Computed values

r2SCAN + spin-orbit coupling + Boltzmann transport with a constant mean free path gives Zr3Al4C6 [R-3m] (r2SCAN structure) (remark: the same calculation in r2SCAN missed its lab check; a component's sign depends on the scattering that is assumed; may not be converged; so anisotropic that a polycrystal's value can lie far from the mean) an ordinary weak-field Hall coefficient at 295 K (negative if electron-like) (field along a) of 13.8 ×10⁻¹⁰ m³/C, an ordinary weak-field Hall coefficient at 295 K (negative if electron-like) (field along c) of 1.80 ×10⁻¹⁰ m³/C and an ordinary weak-field Hall coefficient at 295 K (negative if electron-like) (averaged over directions) of 9.80 ×10⁻¹⁰ m³/C.
r2SCAN + Boltzmann transport with a constant relaxation time gives SrAg₂Si₂ [I4/mmm] (geometry optimized at the r²SCAN level) (remark: this method missed its lab check on Hall coefficients for a constant mean free path; a component's sign depends on the scattering that is assumed) an ordinary weak-field Hall coefficient at 295 K (negative if electron-like) (field along a) of -0.905 ×10⁻¹⁰ m³/C, an ordinary weak-field Hall coefficient at 295 K (negative if electron-like) (field along c) of -0.325 ×10⁻¹⁰ m³/C and an ordinary weak-field Hall coefficient at 295 K (negative if electron-like) (averaged over directions) of -0.712 ×10⁻¹⁰ m³/C.